Computed values

With DFT (r2SCAN), we obtain for SrN₂ in Immm a ρ of 3.83 g/cm³ and a crystal binding energy relative to isolated atoms of 4.36 eV atom⁻¹. With r2SCAN+U, we obtain for Fe₂GaVO₆ in P2₁/m a ρ of 4.96 g/cm³ and an energy relative to competing phases of 32 meV atom⁻¹. Calculations on CrFeAl in P4/nmm with DFT (r2SCAN) yield a ρ of 5.79 g/cm³, an energy relative to competing phases of 28 meV atom⁻¹, a crystal binding energy relative to isolated atoms of 4.08 eV atom⁻¹ and a N(EF) of 0.39 per eV per atom. With r2SCAN+rVV10, we obtain for Si₂Se₃ in R3̄ a ρ of 3.44 g/cm³, an energy relative to competing phases of 11 meV atom⁻¹ and a crystal binding energy relative to isolated atoms of 3.99 eV atom⁻¹. With r2SCAN+U, we obtain for Mn₂HfWO₆ in P1 a ρ of 7.87 g/cm³ and an energy relative to competing phases of 84 meV atom⁻¹. Calculations on AlWO₅ in P1̄ with r2SCAN+rVV10 yield a ρ of 6.22 g/cm³, an energy relative to competing phases of 51 meV atom⁻¹ and a crystal binding energy relative to isolated atoms of 6.26 eV atom⁻¹. Calculations on Ca₃Ag₄Au₃ in P2₁/m with DFT (r2SCAN) yield a ρ of 8.81 g/cm³, an energy relative to competing phases of 3 meV atom⁻¹, a crystal binding energy relative to isolated atoms of 3.32 eV atom⁻¹ and a N(EF) of 0.40 per eV per atom. With DFT (r2SCAN), we obtain for Au3IrOF4 in C2 a ρ of 10.62 g/cm³, an energy relative to competing phases of 49 meV atom⁻¹, a crystal binding energy relative to isolated atoms of 3.56 eV atom⁻¹ and a N(EF) of 0.11 per eV per atom. With SCAN, we obtain for K₃MoN₃ in Cmcm a ρ of 3.10 g/cm³. Calculations on MgNb₃Fe₈ in P3m1 with DFT (r2SCAN) yield a ρ of 7.60 g/cm³, an energy relative to competing phases of 36 meV atom⁻¹, a crystal binding energy relative to isolated atoms of 4.85 eV atom⁻¹ and a N(EF) of 0.85 per eV per atom. Calculations on CoMo₂F₁₂ in P1̄ with r2SCAN+U+rVV10 yield a ρ of 4.11 g/cm³ and an energy relative to competing phases of 8 meV atom⁻¹. Calculations on BaSnSb₂S₆ in P2₁/c with r2SCAN+rVV10 yield a ρ of 4.52 g/cm³, an energy relative to competing phases of 15 meV atom⁻¹ and a crystal binding energy relative to isolated atoms of 3.83 eV atom⁻¹.